First-principles data

- gas-phase dissociation TaCl5(SMe2)⁺ (in loosely held pieces) → TaCl4(SMe2)⁺ + Cl: ωB97M-V//ωB97X-D3(BJ) (remark: not checked against measurements; DFT may falsely share the charge between the ion's pieces) D(0 K) 1.32 eV
- amorphous indium gallium zinc oxide with an atomic ratio of In:Ga:Zn = 1:3:2, Zn atom (neighbours O at 1.88, 1.92 and 2.03 Å; nearest metal Ga at 2.85 Å; 2.11 Å from the defect) at an O vacancy (charge +1; the missing O was bonded to 2 In and 2 Zn; nearest metals In at 2.0 Å, Zn at 2.1 Å, Zn at 2.3 Å, In at 2.8 Å and Zn at 3.2 Å): DFT (r2SCAN) (remark: not checked against measurements; a learned potential made the glass; the isotropic part lacks core polarization; this form is never the stable one in HSE06) isotropic value of the ⁶⁷Zn hyperfine A tensor 52.1 MHz, smallest-magnitude principal value of the ⁶⁷Zn hyperfine tensor 47.0 MHz, intermediate-magnitude principal component of the zinc-67 hyperfine interaction 49.8 MHz, ⁶⁷Zn hyperfine coupling Azz (largest-magnitude principal value) 59.5 MHz
- CdS (P63mc), I1 stacking fault on (0001), under 2% compressive biaxial strain in the plane, repeated every 52 Å: DFT (r2SCAN) (remark: not checked against measurements) computed energy gap Eg of the pristine crystal (no fault) 1.595 eV
- AlIr (Pm-3m), freestanding 0.85-nm-thick (110)-oriented thin film, conduction along [1-10] at 300 K, 4 atomic planes thick: DFT (r2SCAN) (remark: not checked against measurements) width-normalized ballistic conductance at ΔEF = -0.2 eV 7.21 G₀/nm, width-normalized ballistic conductance at ΔEF = -0.1 eV 6.70 G₀/nm, width-normalized ballistic conductance at ΔEF = +0.1 eV 6.02 G₀/nm, width-normalized ballistic conductance at ΔEF = +0.2 eV 5.61 G₀/nm
- monoclinic O2Zr, tin atom occupying a zirconium lattice site (Sn_Zr), charge +1, spin 1/2, about C1 symmetry, nucleus: Sn with 7 O at 2.03 to 2.41 Å, part of the defect, 2.17 Å from the atom with the most spin: hybrid DFT (HSE06) (remark: the isotropic part lacks core polarization) tin-119 hyperfine tensor eigenvalue with the smallest absolute value 128 MHz, A(¹¹⁹Sn) principal value (middle in magnitude) 132 MHz, tin-119 hyperfine tensor eigenvalue with the largest absolute value 146 MHz
- amorphous gallium-zinc oxide (2:1 Ga:Zn), Zn atom (neighbours O at 1.93, 1.98, 2.04 and 2.09 Å; nearest metal Ga at 2.81 Å; 4.63 Å from the defect) at an O vacancy (charge +1; the missing O was bonded to 2 Ga and 1 Zn; nearest metals Ga at 1.9 Å, Zn at 2.3 Å, Ga at 2.4 Å, Ga at 2.9 Å and Ga at 3.3 Å): DFT (r2SCAN) (remark: not checked against measurements; a learned potential made the glass; the isotropic part lacks core polarization; this form is never the stable one in HSE06) isotropic value of the ⁶⁷Zn hyperfine A tensor 11.3 MHz, smallest-magnitude principal value of the ⁶⁷Zn hyperfine tensor 10.8 MHz, intermediate-magnitude principal component of the zinc-67 hyperfine interaction 11.3 MHz, ⁶⁷Zn hyperfine coupling Azz (largest-magnitude principal value) 11.7 MHz
- amorphous indium gallium zinc oxide with an atomic ratio of In:Ga:Zn = 1:3:6, O atom (bonded to 1 Ga and 3 Zn at 1.84 to 2.04 Å), defect-free, melt-quenched sample 1: HSE06 on r2SCAN geometries (remark: such values missed their lab check; a learned potential made the glass) ¹⁷O quadrupole coupling constant (C_Q) -2.42 MHz
- H-elimination step cyclo[CCHCHCHCHCH]* → cyclo[CCHCHCCHCH]* + H* on an W(110) slab: rev-vdW-DF2 (remark: not checked against measurements) energy of reaction with all species adsorbed separately -0.11 eV